First-principles data

Within r2SCAN+rVV10, Fm-3m Ar(110) on R-3m KLaS2(10-14) is found to have a work of separation of 0.100 J/m², a shortest distance across the interface of 3.39 Å and an interface dipole potential step ΔV of -0.174 eV.
Within r2SCAN+rVV10, a Ca(110)/AlTaO<sub>4</sub>(010) stack is found to have a shortest distance across the interface of 2.16 Å and an interface dipole potential step ΔV of -0.413 eV.